First-principles data

Crystal, Symmetry, Case, Method, Strain energy at 1% tensile strain [meV atom⁻¹], Strain energy at 2.5% tensile strain [meV atom⁻¹], Strain energy at 5% tensile strain [meV atom⁻¹], Strain energy at 7.5% tensile strain [meV atom⁻¹], Strain energy at 10% tensile strain [meV atom⁻¹], Strain energy at 12.5% tensile strain [meV atom⁻¹]
Ge (germanium), Fd-3m, "ordered Si-for-Ge substitution (1 per 2 Ge sites), GeSi (F-43m), uncharged cell, stretched in the [111] direction with all other strains free to relax", r²SCAN, 1.2, 7.1, 27.8, 60.1, 102.4, 152.4